formula	symmetry	case	functional	remark	ionization potential [eV]
(10-10) Bi2CuCs5 surface	R-3m, #166	5.6 Å film	HSEsol	doubtful: the k-mesh, or the interpolation on it, may be too coarse	1.53